Relaxed structures from a DFT study of a free-standing (-111) film of 6 cation layers cut from monoclinic (P21/c) ZrO2; bare, doped with 1 La for Zr and 1 F for O per 44 Å² cell

They can include metastable forms, forms that only their symmetry keeps from distorting, and reference structures, such as a clean host or a free molecule. Many lattices were held, and may come from another functional. Learned potentials proposed many of the starting structures, and made any amorphous part.

A film (1 F, 1 La, 47 O and 23 Zr atoms), relaxed in r2SCAN+rVV10:
72
Lattice="6.7597 0 0 3.2553 6.5656 0 0 0 32.4" pbc="T T F"
O 8.568 4.421 7.006
O 5.58 3.555 7.442
O 0.306 0.197 7.546
O 3.41 2.386 7.915
Zr 3.576 4.513 7.892
O 4.042 0.004 8.161
Zr 5.421 1.601 8.161
Zr 2.092 0.889 8.441
Zr 7.195 4.503 8.432
O 7.387 2.34 8.954
O 5.19 5.463 9.154
O 2.386 4.614 9.503
O 5.167 1.897 10.132
O 2.379 1.165 10.52
O 6.938 4.293 10.741
Zr 7.147 2.099 11.067
O 0.19 0.043 11.202
Zr 5.415 5.669 11.303
Zr 8.892 5.045 11.497
O 4.101 4.126 11.637
Zr 3.881 2.095 11.767
O 7.382 6.461 12.077
O 1.908 3.003 12.276
O 5.831 2.219 12.642
O 5.194 6.123 13.332
O 9.133 5.305 13.708
O 3.652 1.874 13.911
Zr 7.142 6.224 14.235
O 6.94 4.184 14.354
Zr 2.143 3.291 14.494
Zr 5.634 2.619 14.655
O 7.593 1.726 14.784
Zr 3.89 6.251 14.913
O 4.131 4.037 15.241
O 5.403 0.604 15.442
O 5.846 6.359 15.832
O 1.933 3.71 16.487
O 5.882 2.894 16.873
O 3.653 6.031 17.074
Zr 3.902 3.82 17.389
O 3.691 1.779 17.54
Zr 5.653 0.874 17.661
Zr 2.379 0.218 17.841
O 7.596 5.88 17.963
Zr 7.386 3.838 18.077
O 0.868 1.628 18.42
O 5.404 4.76 18.612
O 2.587 3.959 18.955
O 5.446 1.247 19.681
O 2.629 0.488 20.082
O 7.161 3.62 20.233
Zr 7.375 1.407 20.6
O 3.704 5.93 20.715
Zr 5.648 5.028 20.838
Zr 2.382 4.372 20.948
O 4.325 3.448 21.059
Zr 4.185 1.42 21.291
O 7.602 5.757 21.608
O 2.143 2.363 21.815
O 6.111 1.582 22.187
O 5.446 5.229 22.907
O 2.634 4.665 23.064
O 3.84 1.116 23.435
Zr 7.475 5.544 23.754
Zr 2.379 2.583 23.907
O 7.444 3.618 24.391
Zr 4.056 5.506 24.398
O 1.228 1.003 24.501
La 5.796 2.022 24.557
O 3.868 3.485 25.024
O 8.94 6.262 25.002
F 5.957 5.54 25.394

A film (1 F, 1 La, 47 O and 23 Zr atoms), relaxed in r2SCAN+rVV10:
72
Lattice="6.7597 0 0 3.2553 6.5656 0 0 0 32.5" pbc="T T F"
O 8.553 4.406 7.009
O 5.566 3.539 7.446
O 0.291 0.183 7.549
O 3.395 2.369 7.917
Zr 3.561 4.496 7.895
Zr 5.408 1.585 8.167
O 7.284 6.554 8.169
Zr 2.077 0.875 8.444
Zr 7.18 4.487 8.435
O 7.372 2.325 8.959
O 5.175 5.448 9.155
O 2.373 4.594 9.506
O 5.153 1.887 10.137
O 2.364 1.152 10.523
O 6.924 4.279 10.743
Zr 7.133 2.085 11.074
O 0.175 0.029 11.201
Zr 5.402 5.655 11.301
Zr 8.879 5.029 11.498
O 4.088 4.113 11.64
Zr 3.866 2.084 11.77
O 7.369 6.448 12.077
O 1.894 2.989 12.281
O 5.817 2.204 12.648
O 5.18 6.113 13.329
O 9.12 5.292 13.709
O 3.637 1.864 13.914
Zr 7.132 6.213 14.229
O 6.927 4.172 14.355
Zr 2.128 3.279 14.506
Zr 5.618 2.611 14.662
O 7.58 1.714 14.795
Zr 3.876 6.237 14.908
O 4.114 4.026 15.248
O 5.389 0.593 15.439
O 5.834 6.344 15.823
O 1.917 3.704 16.5
O 5.869 2.886 16.876
O 3.639 6.021 17.07
Zr 3.883 3.81 17.404
O 3.677 1.768 17.537
Zr 5.641 0.868 17.649
Zr 2.368 0.195 17.823
O 7.586 5.873 17.959
Zr 7.369 3.836 18.096
O 0.864 1.617 18.411
O 5.389 4.752 18.609
O 2.574 3.941 18.987
O 5.451 1.263 19.666
O 2.603 0.477 20.049
O 7.139 3.606 20.248
Zr 7.381 1.391 20.556
O 3.683 5.928 20.744
Zr 5.638 5.026 20.886
Zr 2.368 4.363 20.992
O 4.318 3.449 21.118
Zr 4.12 1.41 21.221
O 7.652 5.78 21.541
O 2.11 2.323 21.783
O 6.11 1.602 22.2
O 5.501 5.382 22.879
O 2.518 4.544 23.187
O 3.844 1.137 23.281
Zr 7.46 5.548 23.721
Zr 2.37 2.534 23.888
Zr 5.797 1.927 24.175
O 7.145 3.568 24.217
O 1.076 1.243 24.641
La 4.148 5.472 24.774
O 5.567 0.031 24.886
O 4.123 3.044 24.923
F 6.344 5.843 25.491

A film (1 F, 1 La, 47 O and 23 Zr atoms), relaxed in r2SCAN+rVV10:
72
Lattice="6.7597 0 0 3.2553 6.5656 0 0 0 32.6" pbc="T T F"
O 8.59 4.435 6.999
O 5.602 3.57 7.434
O 0.331 0.211 7.53
O 3.433 2.4 7.906
Zr 3.598 4.526 7.884
O 4.064 0.018 8.146
Zr 5.444 1.614 8.147
Zr 2.115 0.901 8.427
Zr 7.216 4.519 8.424
O 7.412 2.353 8.941
O 5.212 5.479 9.145
O 2.408 4.635 9.495
O 5.193 1.903 10.118
O 2.403 1.179 10.509
O 6.962 4.307 10.731
Zr 7.176 2.113 11.049
O 0.218 0.058 11.2
Zr 5.439 5.682 11.301
Zr 8.917 5.061 11.49
O 4.124 4.136 11.619
Zr 3.904 2.106 11.751
O 7.406 6.473 12.074
O 1.932 3.017 12.267
O 5.857 2.236 12.618
O 5.219 6.119 13.331
O 9.161 5.312 13.706
O 3.679 1.886 13.896
Zr 7.161 6.233 14.241
O 6.972 4.191 14.367
Zr 2.167 3.306 14.478
Zr 5.671 2.602 14.626
O 0.865 1.734 14.738
Zr 3.913 6.275 14.92
O 4.173 4.043 15.211
O 5.43 0.611 15.435
O 5.871 6.389 15.835
O 1.983 3.7 16.5
O 5.925 2.874 16.825
O 3.668 6.023 17.068
Zr 4.003 3.817 17.286
O 3.712 1.803 17.543
Zr 5.659 0.875 17.73
Zr 2.392 0.231 17.871
Zr 7.397 3.816 18.05
O 7.639 5.871 18.015
O 0.855 1.621 18.393
O 5.461 4.727 18.471
F 2.713 4.069 18.923
O 5.415 1.375 19.721
O 2.567 0.591 20.047
O 7.444 3.557 20.156
Zr 7.35 1.396 20.651
O 3.465 5.97 20.768
La 5.602 4.865 20.953
O 4 3.319 21.126
Zr 2.286 4.409 21.31
Zr 4.042 1.337 21.387
O 7.604 5.818 21.838
O 1.976 2.215 22.055
O 6.019 1.766 22.264
O 5.278 5.594 23.129
O 2.549 4.562 23.353
O 3.846 1.193 23.531
Zr 2.347 2.574 24.078
Zr 7.231 5.603 24.132
Zr 5.778 1.941 24.299
O 7.139 3.537 24.252
O 1.011 1.178 24.722
Zr 4.139 5.57 24.701
O 4.168 3.299 24.972
O 8.882 6.531 25.025
O 5.91 5.668 25.601

A film (1 F, 1 La, 47 O and 23 Zr atoms), relaxed in r2SCAN+rVV10:
72
Lattice="6.7597 0 0 3.2553 6.5656 0 0 0 32.4" pbc="T T F"
O 8.542 4.485 6.999
O 5.552 3.625 7.437
O 0.278 0.276 7.539
O 3.383 2.471 7.947
Zr 3.548 4.59 7.887
O 4.005 0.08 8.123
Zr 5.394 1.674 8.159
Zr 2.064 0.962 8.438
Zr 7.166 4.581 8.423
O 7.361 2.415 8.957
O 5.162 5.538 9.147
O 2.348 4.728 9.491
O 5.146 1.935 10.134
O 2.353 1.227 10.521
O 6.912 4.365 10.736
Zr 7.12 2.167 11.067
O 0.169 0.117 11.242
Zr 5.389 5.735 11.304
Zr 8.867 5.108 11.492
O 4.064 4.186 11.587
Zr 3.856 2.163 11.765
O 7.36 6.524 12.089
O 1.882 3.07 12.275
O 5.799 2.336 12.636
O 5.18 6.111 13.341
O 9.109 5.344 13.714
O 3.631 1.926 13.903
Zr 7.123 6.272 14.235
Zr 2.126 3.333 14.502
O 6.932 4.244 14.452
O 7.559 1.763 14.714
Zr 5.614 2.662 14.664
Zr 3.861 6.297 14.918
O 4.116 4.076 15.262
O 5.382 0.655 15.447
O 5.804 6.503 15.811
O 1.955 3.627 16.518
O 5.851 2.904 16.894
O 3.632 6.028 17.065
Zr 3.894 3.833 17.42
Zr 5.639 0.879 17.699
O 3.699 1.804 17.705
Zr 2.368 0.216 17.815
O 7.565 5.86 17.786
Zr 7.392 3.849 18.068
O 0.854 1.633 18.374
O 5.4 4.785 18.621
O 2.574 4.091 19.007
O 5.385 0.919 19.76
O 2.723 0.324 20.114
O 7.206 3.713 20.225
F 4.43 3.286 20.614
La 7.426 1.377 20.782
Zr 5.75 4.989 20.878
Zr 2.359 4.392 21.028
O 3.811 5.684 21.07
Zr 4.168 1.224 21.363
O 7.66 5.722 21.76
O 2.502 2.462 21.873
O 5.805 2.043 22.342
O 5.548 4.964 22.94
O 2.522 4.494 23.321
O 3.845 0.951 23.536
O 1.04 0.917 23.805
Zr 2.446 2.516 23.982
Zr 7.352 5.423 24.085
Zr 5.815 1.851 24.299
Zr 4.185 5.485 24.395
O 7.35 3.315 24.65
O 4.203 3.179 24.889
O 9.019 6.461 25.019
O 5.869 5.681 25.401

A film (1 F, 1 La, 47 O and 23 Zr atoms), relaxed in r2SCAN+rVV10:
72
Lattice="6.7597 0 0 3.2553 6.5656 0 0 0 32.4" pbc="T T F"
O 8.574 4.392 6.988
O 5.585 3.528 7.422
O 0.313 0.168 7.521
O 3.416 2.358 7.897
Zr 3.581 4.484 7.874
Zr 5.427 1.572 8.137
O 7.302 6.542 8.131
Zr 2.098 0.859 8.416
Zr 7.2 4.476 8.412
O 7.394 2.312 8.929
O 5.197 5.437 9.135
O 2.392 4.588 9.486
O 5.174 1.868 10.108
O 2.386 1.138 10.496
O 6.944 4.266 10.72
Zr 7.159 2.072 11.037
O 0.199 0.015 11.18
Zr 5.422 5.641 11.288
Zr 8.898 5.021 11.481
O 4.11 4.097 11.622
Zr 3.884 2.065 11.74
O 7.386 6.434 12.06
O 1.914 2.976 12.253
O 5.841 2.184 12.608
O 5.2 6.104 13.318
O 9.143 5.282 13.692
O 3.66 1.851 13.887
Zr 7.144 6.201 14.232
O 6.948 4.156 14.329
Zr 2.147 3.275 14.472
Zr 5.65 2.573 14.607
O 0.848 1.705 14.754
Zr 3.898 6.241 14.902
O 4.154 4.015 15.193
O 5.418 0.58 15.418
O 5.857 6.325 15.833
O 1.961 3.71 16.473
O 5.887 2.876 16.81
O 3.65 5.998 17.062
Zr 3.971 3.795 17.27
O 3.714 1.761 17.473
Zr 5.649 0.838 17.699
Zr 2.366 0.219 17.869
Zr 7.32 3.801 18.03
O 7.641 5.833 18.013
O 0.867 1.658 18.352
O 5.413 4.724 18.524
F 2.642 3.795 18.894
O 5.444 1.272 19.689
O 2.721 0.624 19.964
O 7.129 3.624 20.139
O 3.866 6.032 20.283
Zr 7.398 1.473 20.592
Zr 5.623 5.067 20.849
O 4.477 3.44 21.197
La 2.359 4.617 21.182
Zr 4.103 1.438 21.315
O 7.305 5.867 21.783
O 2.11 2.277 21.906
O 6.103 1.366 22.224
O 5.041 5.597 22.836
O 3.821 1.216 23.455
O 2.413 4.637 23.511
Zr 2.308 2.6 23.993
O 7.026 3.524 23.971
Zr 7.202 5.626 24.014
Zr 5.72 1.95 24.227
Zr 4.044 5.622 24.548
O 0.988 1.212 24.675
O 4.129 3.3 24.874
O 5.551 0.026 25.013
O 5.845 5.624 25.412

A film (1 F, 1 La, 47 O and 23 Zr atoms), relaxed in r2SCAN+rVV10:
72
Lattice="6.7597 0 0 3.2553 6.5656 0 0 0 32.6" pbc="T T F"
O 8.598 4.464 7.014
O 5.609 3.607 7.464
O 0.337 0.261 7.565
Zr 3.608 4.576 7.896
O 3.441 2.455 7.979
O 4.062 0.061 8.157
Zr 5.449 1.656 8.199
Zr 7.225 4.561 8.442
Zr 2.119 0.952 8.472
O 7.415 2.397 8.994
O 5.216 5.522 9.171
O 2.408 4.713 9.497
O 5.201 1.91 10.173
O 2.411 1.203 10.555
O 6.971 4.349 10.754
Zr 7.165 2.147 11.117
O 0.228 0.095 11.286
Zr 5.444 5.718 11.313
Zr 8.934 5.062 11.492
O 4.123 4.168 11.577
Zr 3.909 2.161 11.812
O 7.433 6.5 12.095
O 1.936 3.048 12.302
O 5.85 2.34 12.684
O 5.253 6.077 13.377
O 9.176 5.288 13.7
O 3.673 1.895 13.931
Zr 7.248 6.243 14.164
O 6.974 4.249 14.501
Zr 2.154 3.299 14.608
O 7.613 1.727 14.785
Zr 5.648 2.656 14.751
Zr 3.896 6.242 14.897
O 5.461 0.587 15.339
O 4.11 4.037 15.289
F 2.683 0.107 15.774
O 1.936 3.629 16.61
O 5.834 2.955 16.934
O 3.964 5.965 17.005
Zr 3.854 3.783 17.551
O 7.248 5.683 17.719
La 5.623 0.676 17.829
O 3.526 1.802 17.853
Zr 2.322 0.17 18.148
Zr 7.316 3.76 18.272
O 0.897 1.628 18.729
O 5.293 4.649 18.91
O 2.481 4.284 19.08
O 5.423 1.144 20.073
O 2.59 0.369 20.27
O 7.152 3.564 20.447
Zr 7.329 1.351 20.849
Zr 5.596 4.918 21.089
O 3.665 5.9 21.082
O 4.22 3.375 21.245
Zr 2.319 4.342 21.236
Zr 4.091 1.319 21.55
O 7.548 5.69 21.868
O 2.096 2.264 22.05
O 6.042 1.686 22.488
O 5.379 5.198 23.109
O 2.526 4.497 23.411
O 3.846 1.061 23.654
Zr 2.376 2.527 24.15
Zr 7.297 5.449 24.174
O 1.056 0.982 24.542
Zr 5.817 1.809 24.464
O 7.235 3.396 24.594
Zr 4.153 5.44 24.691
O 4.149 3.21 25.068
O 8.917 6.41 25.154
O 5.906 5.592 25.586

A film (1 F, 1 La, 47 O and 23 Zr atoms), relaxed in r2SCAN+rVV10:
72
Lattice="6.7597 0 0 3.2553 6.5656 0 0 0 32.5" pbc="T T F"
O 8.59 4.372 7.015
O 5.603 3.505 7.447
O 0.332 0.141 7.546
O 3.434 2.327 7.904
Zr 3.599 4.457 7.9
Zr 5.446 1.548 8.158
O 7.325 6.516 8.174
Zr 2.117 0.833 8.442
Zr 7.216 4.45 8.441
O 7.41 2.286 8.95
O 5.214 5.411 9.163
O 2.415 4.542 9.514
O 5.188 1.86 10.128
O 2.403 1.12 10.519
O 6.958 4.245 10.746
Zr 7.176 2.052 11.06
O 3.469 6.557 11.177
Zr 5.435 5.623 11.319
Zr 8.911 5.008 11.501
O 4.133 4.08 11.676
Zr 3.907 2.041 11.761
O 7.393 6.412 12.082
O 1.934 2.958 12.266
O 5.866 2.132 12.635
O 5.206 6.138 13.351
O 9.15 5.287 13.697
O 3.676 1.834 13.914
O 6.964 4.138 14.341
Zr 7.144 6.178 14.266
Zr 2.188 3.269 14.463
Zr 5.652 2.567 14.635
O 0.868 1.712 14.871
Zr 3.888 6.229 14.935
O 4.222 4.045 15.168
O 5.392 0.55 15.461
O 5.871 6.27 15.91
O 2.102 3.834 16.394
O 5.712 2.78 16.813
O 3.618 6.017 17.08
Zr 3.959 3.83 17.313
Zr 5.579 0.85 17.739
O 3.546 1.852 17.667
Zr 2.325 0.208 17.919
La 7.358 3.778 18.079
O 7.543 6.031 18.205
O 0.771 1.442 18.577
O 5.253 4.787 18.727
F 2.749 3.975 19.154
O 5.392 1.372 19.809
O 2.547 0.483 20.208
O 7.187 3.605 20.504
Zr 7.327 1.377 20.719
O 3.586 5.915 20.861
Zr 5.593 5.007 20.954
O 4.27 3.459 21.3
Zr 2.303 4.395 21.301
Zr 4.083 1.388 21.391
O 7.542 5.794 21.764
O 2.106 2.296 21.988
O 6.051 1.558 22.36
O 5.319 5.446 22.971
O 2.514 4.579 23.34
O 3.837 1.143 23.551
Zr 2.364 2.561 24.058
Zr 7.268 5.553 24.054
Zr 5.791 1.88 24.323
O 7.168 3.476 24.291
O 1.047 1.098 24.615
Zr 4.145 5.531 24.595
O 4.145 3.295 24.943
O 8.898 6.479 25.037
O 5.904 5.623 25.485

A film (1 F, 1 La, 47 O and 23 Zr atoms), relaxed in r2SCAN+rVV10:
72
Lattice="6.7597 0 0 3.2553 6.5656 0 0 0 32.5" pbc="T T F"
O 8.655 4.361 7.022
O 5.673 3.492 7.448
O 0.399 0.122 7.542
O 3.509 2.299 7.87
Zr 3.663 4.436 7.901
Zr 5.526 1.529 8.142
O 7.407 6.499 8.209
Zr 2.191 0.819 8.442
Zr 7.283 4.43 8.454
O 7.48 2.268 8.937
O 5.274 5.39 9.172
O 2.495 4.503 9.524
O 5.261 1.876 10.123
O 2.481 1.094 10.501
O 7.014 4.238 10.734
Zr 7.248 2.039 11.057
O 3.514 6.543 11.13
Zr 5.483 5.623 11.312
Zr 8.963 5.011 11.503
Zr 4.023 2.036 11.736
O 4.213 4.096 11.774
O 2.046 2.945 12.129
O 7.391 6.378 12.077
O 6.018 2.158 12.696
O 5.143 6.286 13.394
O 9.112 5.373 13.718
O 3.871 1.742 13.847
Zr 7.118 6.178 14.281
O 6.746 4.184 14.427
La 2.105 3.07 14.478
Zr 5.582 2.568 14.76
Zr 3.84 6.16 14.989
O 7.345 1.609 15.252
O 4.106 4.006 15.482
O 5.235 0.473 15.649
O 5.793 6.357 15.925
F 8.587 3.848 16.74
O 5.821 2.915 17.099
O 3.602 5.984 17.251
O 3.587 1.81 17.61
Zr 3.907 3.843 17.607
Zr 5.605 0.851 17.735
Zr 2.329 0.23 17.904
O 7.513 5.88 18.142
Zr 7.261 3.846 18.362
O 0.82 1.639 18.546
O 5.343 4.768 18.814
O 2.505 3.931 19.153
O 5.387 1.29 19.794
O 2.546 0.503 20.193
O 7.072 3.607 20.432
Zr 7.338 1.389 20.689
O 3.61 5.939 20.854
Zr 5.572 5.054 21.015
Zr 2.303 4.394 21.185
O 4.274 3.466 21.287
Zr 4.083 1.407 21.377
O 7.535 5.777 21.736
O 2.08 2.338 21.946
O 6.057 1.59 22.327
O 5.32 5.486 22.989
O 2.53 4.612 23.329
O 3.837 1.168 23.508
Zr 2.371 2.611 24.024
Zr 7.282 5.577 24.047
Zr 5.797 1.91 24.297
O 7.169 3.506 24.274
O 1.05 1.129 24.576
Zr 4.136 5.563 24.602
O 4.157 3.307 24.926
O 8.895 6.522 25.035
O 5.911 5.648 25.478

A film (1 F, 1 La, 47 O and 23 Zr atoms), relaxed in r2SCAN+rVV10:
72
Lattice="6.7597 0 0 3.2553 6.5656 0 0 0 32.5" pbc="T T F"
O 8.589 4.394 7.005
O 5.605 3.517 7.441
O 0.33 0.157 7.538
O 3.434 2.332 7.863
Zr 3.601 4.467 7.886
Zr 5.449 1.559 8.161
O 7.335 6.529 8.21
Zr 2.116 0.855 8.43
Zr 7.219 4.458 8.432
O 7.411 2.298 8.946
O 5.212 5.424 9.139
O 2.424 4.529 9.506
O 5.187 1.901 10.127
O 2.401 1.142 10.509
O 6.966 4.253 10.735
O 0.203 0.004 11.147
Zr 7.175 2.064 11.065
Zr 5.441 5.636 11.277
Zr 8.918 5.01 11.49
O 4.134 4.098 11.663
Zr 3.899 2.066 11.761
O 7.41 6.432 12.047
O 1.933 2.969 12.285
O 5.864 2.149 12.648
O 5.199 6.16 13.271
O 9.158 5.294 13.711
O 3.668 1.866 13.91
Zr 7.162 6.221 14.212
O 6.989 4.15 14.296
Zr 2.157 3.279 14.52
Zr 5.663 2.606 14.644
O 0.872 1.713 14.838
Zr 3.914 6.247 14.869
O 4.137 4.022 15.224
O 5.405 0.628 15.463
O 5.855 6.2 15.722
O 1.995 3.604 16.607
O 5.995 3.035 16.8
O 3.572 6.003 17.041
Zr 4.021 3.898 17.322
O 3.935 1.924 17.577
Zr 5.682 0.887 17.735
La 2.383 0.351 17.894
Zr 7.351 3.85 18.142
O 7.79 5.824 18.138
O 7.42 1.753 18.627
O 5.39 4.631 18.76
F 2.655 3.824 19.112
O 5.339 1.257 19.873
O 2.489 0.52 20.352
O 7.207 3.684 20.378
Zr 7.275 1.427 20.741
O 3.576 5.919 20.751
Zr 5.58 5.025 20.961
O 4.248 3.483 21.302
Zr 2.285 4.441 21.279
Zr 4.05 1.421 21.433
O 7.512 5.792 21.804
O 2.045 2.383 22.01
O 6.039 1.619 22.387
O 5.278 5.475 22.98
O 2.5 4.634 23.339
O 3.806 1.188 23.565
Zr 2.331 2.621 24.07
Zr 7.241 5.593 24.066
O 7.144 3.525 24.332
Zr 5.763 1.927 24.358
O 1.018 1.147 24.628
Zr 4.117 5.578 24.606
O 4.118 3.337 24.963
O 8.866 6.528 25.053
O 5.876 5.673 25.495
